H/Ge(111) at a coverage of one H on every top-layer Ge atom, etch step (*Ge)GeI3 + H(g) → *Ge• + GeHI3(g) (H• breaking the last Ge-Ge back bond), 1.25 nm² cell / RPBE//r2SCAN+rVV10 (remark: not checked against measurements; other bonds change too) / reaction energy (from the separated reactants to the separated products) -1.54 eV / reaction energy (from the separated reactants to the adsorbed products, before desorption) -1.24 eV / desorption energy of the gaseous product -0.30 eV
the reaction CF* → C* + F* on Ru(0001) precovered with 3.9 O per nm², 1.02 nm² cell / rev-vdW-DF2 (remark: not checked against measurements) / reaction energy (each species adsorbed separately) -0.11 eV
CH2C(CH)O* → CHC(CH)O* + H* on Al/Ru-terminated RuAl(110) / optB88-vdW//rev-vdW-DF2 (remark: not checked against measurements) / reaction energy (each species adsorbed separately) 0.49 eV
BHOC(CH3)(CHC(CH3)(O))* → BOC(CH3)(CHC(CH3)(O))* + H* on Rh(100) / optB88-vdW//rev-vdW-DF2 (remark: not checked against measurements; a bond is so stretched that an adsorbate may be little more than its pieces) / reaction energy (each species adsorbed separately) -0.87 eV
the reaction Cu(CF2C(O)CHC(CF3)O)(hfac)* → Cu(hfac)* + CF2C(O)CHC(CF3)O* on Al/Cu-terminated η2-CuAl(001) (axes b < c < a), hfac: hexafluoroacetylacetonate / RPBE//rev-vdW-DF2 (remark: this method puts whole depositions too far uphill) / reaction energy (each species adsorbed separately) -1.02 eV
(100) silicon with a 2×1 dimer reconstruction and every dimer atom singly H-terminated, etch step (*Si)2(*SiH)Si• + SF4(g) → (*Si)2(*SiH)SiF + SF3(g) (the dangling bond taking F from SF4), 1.18 nm² cell / HSE06-D3(BJ)//r2SCAN+rVV10 with a CCSD(T) cluster correction (remark: not checked against measurements; its electronic state is in doubt) / reaction energy (from the separated reactants to the adsorbed products, before desorption) -1.71 eV
the reaction CH3CCH* → CH2CCH* + H* on Ir(100) / r2SCAN+rVV10//rev-vdW-DF2 (remark: not checked against measurements) / reaction energy (each species adsorbed separately) -0.28 eV
the reaction cyclo[C(CHCH2)CCHCHCH]* → cyclo[C(CHCH2)CCCHCH]* + H* on Al-terminated NiAl(100) / optB88-vdW//rev-vdW-DF2 (remark: not checked against measurements) / reaction energy (each species adsorbed separately) -0.07 eV